DFT results

Formula	Space group	System	Theory	Remark	Result
rutile TiO2	P42/mnm	Ga on Ti's site, charge +1, spin 1, about Cs symmetry, nucleus: Ga with 6 O at 1.93 to 2.02 Å, part of the defect, 2.02 Å from the atom with the most spin	HSE06	-	⁶⁹Ga nuclear quadrupole coupling eQV_zz/h 6.10 MHz; EFG asymmetry parameter η 0.31; Voronoi spin population of the atom -0.013 electrons; atomic s spin population ρs (PAW sphere) -0.007 electrons; PAW-sphere p spin population of the atom -0.012 electrons; Nd↑ − Nd↓ in the atom's PAW sphere -0.001 electrons
amorphous SiO₂ surface carrying 4.1 × 10¹⁴ OH/cm²	-	band of the O-C stretch of CH3 bonded to O (mixed with the antisymmetric Si-O stretch of O bonded to two Si; the lower in wavenumber of 2 such; one mode per cell) at the reacting site after the step O-H* + SiPh(OMe)3 → O-SiPh(OMe)2* + MeOH, 1.5 nm² cell	rev-vdW-DF2	such values missed their lab check in r2SCAN+rVV10; one small patch, and a learned potential made the glass; the product may have lower forms	harmonic normal-mode frequency 1030 1/cm
amorphous Ga-Zn mixed oxide with a molar Ga-to-Zn ratio of 1:1	-	O atom (bonded to 1 Ga and 3 Zn; 3.97 Å from the defect) at an O vacancy holding two H (charge 0; as two H on metals; the missing O was bonded to 2 Ga and 2 Zn; nearest metals Ga at 1.9 Å, Zn at 2.3 Å, Zn at 2.7 Å, Zn at 3.0 Å and Ga at 3.0 Å)	r2SCAN	such values missed their lab check; a learned potential made the glass; the sign means little, as η is near 1	C_Q(¹⁷O) -2.73 MHz; EFG asymmetry parameter η 0.93
PF3 adsorbed on Ru(0001) precovered with 5.7 CO per nm²	-	1.59 nm² cell	RPBE//rev-vdW-DF2	the same calculation in rev-vdW-DF2 missed its lab check on clean surfaces	ΔE_ads (negative for stable adsorption) -0.67 eV
monoclinic (P21/c) ZrO2 with La on 12.5% of the cation sites and F on 6.25% of the anion sites	-	stress-free, one quasi-random Zr28La4O60F4 cell	r2SCAN+rVV10	not checked against measurements	pseudocubic short-axis length 5.246 Å; intermediate pseudocubic lattice constant 5.247 Å; longest pseudocubic lattice parameter 5.405 Å
TiBr4 adsorbed on bare Cu(111)	-	coverage 1.14 per nm², intact	r2SCAN+rVV10	-	deformation energy of the substrate 0.23 eV; ΔE_def of the adsorbate 2.82 eV; interaction energy of adsorbate and substrate frozen in their adsorbed geometries -5.01 eV; adsorption energy contribution from nonlocal vdW correlation -0.83 eV; ZPE change on adsorption -0.01 eV; highest normal-mode wavenumber of the adsorbate in the harmonic approximation 298 1/cm
InGaZnO₄ (amorphous)	-	Ga atom (neighbours O at 1.79, 1.80 and 1.90 Å; H at 1.62 Å; nearest metal Zn at 3.00 Å; 1.62 Å from the defect) at an O vacancy holding two H (charge 0; as two H on metals; the missing O was bonded to 2 Ga and 1 Zn; nearest metals Ga at 1.7 Å, Ga at 1.9 Å, Zn at 2.0 Å, Zn at 3.8 Å and In at 3.9 Å)	r2SCAN ΔSCF	not checked against measurements; a learned potential made the glass	Ga 2p chemical shift in binding energy, referenced to the average of all Ga sites in the defect-free film 0.20 eV
one Li adatom on free-standing monolayer 1H-MoS₂ with two S vacancies, one per face at the closest possible separation, under 4% biaxial tensile strain	-	-	RPBE on r2SCAN+rVV10 geometries	the same calculation in r2SCAN+rVV10 missed its lab check	binding energy at the most stable site, relative to the free atom (positive = bound) 2.44 eV; saddle-point energy for permeation relative to the free atom 0.33 eV; ΔE at the most stable site, relative to an adatom on the defect-free sheet -0.44 eV; relative energy of the pass-through transition state (zero: adatom on pristine sheet) 2.34 eV
3-atom Ti cluster on bare β-Si₃N₄(0001)	-	lowest form found, including any reaction with the surface	PBEsol	the same calculation in r2SCAN+rVV10 missed its lab check; it reacts with the surface, and a lower structure may well be missing; the surface is metastable, as it has a lower form	Eb/n relative to isolated adatoms (positive = attractive) -0.54 eV; formation energy per atom with respect to bulk metal -0.90 eV; binding energy per atom relative to free atoms (positive = bound) 6.72 eV
amorphous multicomponent oxide with In, Ga and Zn cations in a mole ratio of 1:2:1	-	O atom (neighbours Ga at 1.80 Å (which has 3 O), Zn at 1.94 Å (4 O), In at 2.17 Å (6 O); 2.84 Å from the defect) at an O vacancy (charge +1; the missing O was bonded to 3 Ga; nearest metals Ga at 1.8 Å, Ga at 1.8 Å, Ga at 2.4 Å, Ga at 3.3 Å and Zn at 3.4 Å)	LAK on r2SCAN geometries	a learned potential made the glass; this form is never the stable one in HSE06	s contribution to the local spin moment in the PAW sphere 0.005 electrons; atomic p spin population (PAW sphere) 0.069 electrons
pristine cobalt (0001) substrate	-	surface Co atom (bonded to H and 9 Co, and to C of the adsorbate; 0.1 Å above the adsorbate-free surface's top heavy atom) beside reacted Pt(MeCp)Me3 (split into C7H10Pt (on Co) and 2 × CH3 (on Co)), coverage 1.19 per nm²	r2SCAN ΔSCF on r2SCAN+rVV10 geometries	its lab check passed, but had no case like this; its calibration, in a metal, may not carry over; other products may be lower; about the mean of a spin-split line	BE(Co 2p3/2) relative to the Fermi edge with single-line experimental calibration 778.40 eV
wurtzite aluminum nitride	#186	Ge on the N site (Ge_N), charge 0, spin 1/2, about C1 symmetry, nucleus: N with 4 Al at 1.87 to 1.89 Å, 3.13 Å from the atom with the most spin, mean of 2 alike	HSE06	-	¹⁴N HFC principal value Aii (lowest in magnitude) 3.88 MHz; nitrogen-14 hyperfine interaction tensor eigenvalue with the middle absolute value 3.93 MHz; largest-magnitude principal component of the nitrogen-14 hyperfine interaction 8.45 MHz; core-polarization contribution to the ¹⁴N isotropic hyperfine coupling constant -1.36 MHz
amorphous multicomponent oxide with In, Ga and Zn cations in a mole ratio of 1:3:2	-	O atom (bonded to 3 Ga and 1 Zn; to 2 Ga and 1 Zn without the defect; 2.76 Å from the defect) at interstitial H (charge -1; as H on metal; nearest metals Zn at 1.7 Å, Zn at 1.7 Å, Zn at 2.4 Å, Zn at 3.1 Å and In at 3.1 Å)	HSE06 on r2SCAN geometries	such values missed their lab check; a learned potential made the glass; usually not the lowest form at this charge	C_Q(¹⁷O) 3.00 MHz
H-covered 3C-SiC(001)-2×1	-	band of the bend of SiH bonded to two C and Si (the higher in wavenumber of 2 such; 3 modes per cell) at the reacting site before the step CH3(g) + H* → CH4(g) (at a surface Si atom), 1.5 nm² cell	r2SCAN+rVV10	not checked against measurements; less sure, as it couples to atoms that were held	IR intensity per cell from the dynamic dipole normal to the surface 0.6 km/mol
In2O3 (Ia-3) with Hf on 3.12% of the In sites (9.5×10²⁰ cm⁻³)	-	periodic array of neutral dopants, site beside 6 O, at the undoped r2SCAN lattice, site symmetry 2, no spin-orbit coupling	LAK on r2SCAN geometries	the same calculation in HSE06 missed its lab check; another form is close in energy, and other methods may prefer it	calculated energy gap change of the dopant-free host with an equal number of excess electrons in a homogeneous neutralizing background -0.006 eV; increase in the optical gap ΔEg,opt (undoped host, equal electron density in jellium) 1.180 eV; optical mass m_opt with the donors replaced by host atoms and jellium at the same free-electron count 0.392 mₑ; unscreened plasma energy ħω_p of the undoped host at the same electron density in jellium 1.83 eV
gas-phase dissociation IrCp(CO)(NCMe)⁺ → Ir(CO)(NCMe) + Cp⁺	-	NCMe: acetonitrile	ωB97M-V//ωB97X-D3(BJ)	not checked against measurements	energy change on dissociation at 0 K 5.43 eV
O₃/NH-terminated TiN(111), NH filling the next N layer	-	coverage 1.08 per nm², intact	rev-vdW-DF2	an idealized termination; at best metastable, as a reacted form is lower in r2SCAN+rVV10; a bond of the surface opens	shortest bond from adsorbate O to surface Ti 1.96 Å
free-standing wurtzite (P6_3mc) GaN(0001) slab with 4 cation layers	-	2×2 cell, with 3 × (OH⁻ added on the positive face and H⁺ added on the negative face) per 35 Å² cell	one-shot HSE06 on r2SCAN+rVV10 orbitals and geometries	this method missed its lab check; sensitive to the arrangement of H; the k-mesh can miss a band edge	bulk-referenced ionization potential of the positively polarized surface 5.57 eV; ionisation potential from the bulk valence band maximum at the negatively polarised face 4.88 eV
amorphous WO3 with 4.1 OH per nm² (a model of tungsten's native oxide)	-	reaction MoCl5 → MoCl4* + Cl*, 1.46 nm² cell	r2SCAN+rVV10	one patch of a glass that a learned potential made; the saddle may be that of another motion	dTS(Mo–O) of the bond formed in the reaction 1.79 Å; dTS(Cl–W) of the bond formed in the reaction 2.34 Å; dTS(Mo–Cl) of the bond cleaved in the reaction 3.56 Å; lower bound on the imaginary frequency of the transition state 19 1/cm
gaseous MoCl4(OiPr)	-	name: tetrachloro(isopropoxo)molybdenum	B2GP-PLYP-D3(BJ)//ωB97X-D3(BJ)	not checked against measurements; the ion is at best metastable	IE_ad 8.07 eV
the aqueous conversion of [Ca(HO2)(H2O)6]⁺ (distorted dodecahedral, singlet, ligand bound by 1 O and 1 OH, protonated at coordinated O) to [Ca(HO2)(H2O)7]⁺ (square antiprismatic, singlet, ligand bound by 1 OH, protonated at coordinated O)	-	balanced by liquid water; ligand, in any protonation state: peroxide	ωB97M-V/SMD//B3LYP-D4 with no outer waters	not checked against measurements	standard free energy change ΔG° at 25 °C 10.3 kJ/mol
Ir(111), with a quarter layer of O in fcc hollows (2×2)	-	I atom (in HISi; bonded to Si, and to Ir of the surface) of reacted SiH2I2 (split into HISi (on Ir and O), OH (with O from the slab, with no bond to the surface) and I (on Ir)), coverage 0.98 per nm²	PBEsol ΔSCF on r2SCAN+rVV10 geometries	not checked against measurements; other products may be lower	I 3d5/2 binding energy shift relative to I bonded to Si in gas-phase SiH₂I₂ (work function of the adsorbate-free surface added) -1.48 eV
reaction Ti(CH3CH(CH3)O)4(g) + 2/3 Si3H8(g) → TiSi2(s) + 4 CH3C(CH3)O(g) + 14/3 H2(g)	-	-	optB88-vdW//rev-vdW-DF2	this method missed its lab check, putting depositions too far uphill	reaction energy (electronic) 5.62 eV; ΔG at 200 °C with each gas at 1 bar 0.20 eV; ΔG at 300 °C with each gas at 1 bar -0.76 eV; ΔG at 400 °C with each gas at 1 bar -1.72 eV
reaction Mo(acac)* → Mo* + acac* on Mo(110)	-	acac: acetylacetonate	harmonic transition-state theory on RPBE//rev-vdW-DF2	the barrier may be far too high, as the path may not begin at the reactant's lowest pose	log10 of the forward rate constant in s⁻¹ at 200 °C 4.6; log10 of the forward rate constant in s⁻¹ at 300 °C 6.0; log10 of the forward rate constant in s⁻¹ at 400 °C 6.9; log10 of the reverse rate constant in s⁻¹ at 300 °C, per site at unit coverages 5.3
barium titanium selenide	#194	r2SCAN structure	LAK + Boltzmann transport with a constant relaxation time	the same calculation in r2SCAN missed its lab check on Hall coefficients for a constant mean free path; without dispersion, so weakly bound layers or chains may lie too far apart; its Fermi surface is small, so slight doping could change this greatly; so anisotropic that a polycrystal's value can lie far from the mean	ordinary Hall effect (OHE) coefficient in a weak a-axis magnetic field at 295 K (negative for electrons) -9.05 ×10⁻¹⁰ m³/C; low-field ordinary Hall coeff. (295 K, B ∥ c, n-type negative) 140 ×10⁻¹⁰ m³/C; low-field ordinary Hall constant at 295 K, averaged over field directions (positive if hole-like) 40.8 ×10⁻¹⁰ m³/C
short-circuited VN(111)/ZrO₂(111)/VN(111) capacitor with a ferroelectric Pca2_1 film and V-terminated electrodes	-	6 cation planes thick, rock-salt VN strained to fit the film, abrupt single-domain model, polarization counted from cubic fluorite	spin-polarized r2SCAN+rVV10 on geometries relaxed without spin	the same calculation in r2SCAN+rVV10 missed its lab check; the electrode is strained by up to 6.5%; an electrode reconstructed; includes any change in the interface's bonding	switching-induced shift of the electron injection barrier (P away from minus toward the electrode) -0.28 eV
indium-doped wurtzite AlN (25% of cation sites) with dopants only in alternate basal planes	-	stress-free, Al36In12N48 cell	r2SCAN+rVV10	-	CN_eff(Al) 4.0; average bond length lav of Al 1.912 Å; CN_eff(In) 4.0; average bond length lav of In 2.101 Å; CN_eff(N) 3.8; average bond length lav of N 1.940 Å
vapor-phase CrO(OH) splitting into neutral CrO and OH fragments	-	-	ωB97M-V//ωB97X-D3(BJ)	not checked against measurements	bond dissociation energy (BDE) at 0 K 4.53 eV
ferroelectric orthorhombic zirconium dioxide	-	Ru interstitial defect (Ruᵢ)	HSE06	a lower state may be missing; less sure for a partly filled d or f shell; the host's gap may be too narrow; this method missed its lab check	(3+/4+) defect level above the top of the valence band 1.11 eV; (3+/4+) defect level below the bottom of the conduction band 4.42 eV; (2+/3+) defect level above the top of the valence band 1.84 eV; (2+/3+) defect level below the bottom of the conduction band 3.69 eV; (0/2+) defect level above the top of the valence band 3.62 eV; (0/2+) defect level below the bottom of the conduction band 1.90 eV
gas-phase reaction MnCp2 + H2O → MnCp(OH) + CpH	-	-	CCSD(T)//PBE0-D3(BJ)	not checked against measurements; the saddle lies below the separated products; a ground state's spin is unsure; the barrier from the reactants' complex may be much higher	enthalpy of activation at 298 K (one step, relative to separated reactants) 37.2 kJ/mol
crystalline Mn(CO)₄(NO)	-	molecular crystal, space group C2/c, 2 formula units per primitive cell	r2SCAN-D4//rev-vdW-DF2	the same calculation in rev-vdW-DF2 missed its lab check on differences between like compounds; melting and decomposition are ignored; this method overstates metal-organics' vapor pressures, on average over tenfold; the crystal's bond lengths may be wrong, to judge by measurements	log10 of the vapor pressure in Pa at -125 °C -4.7; log10 of the vapor pressure in Pa at -75 °C 0.4; log10 of the vapor pressure in Pa at -25 °C 3.4; log10 of the vapor pressure in Pa at 25 °C 5.3; sublimation temperature T_sub at a vapour pressure of 1 mmHg 225 K
ion-pair production in the gas phase (e + LuI₃ → LuI₂⁺ + I⁻ + e)	-	-	ωB97M-V//ωB97X-D3(BJ)	not checked against measurements	reaction threshold energy from thermochemistry at 0 K 7.60 eV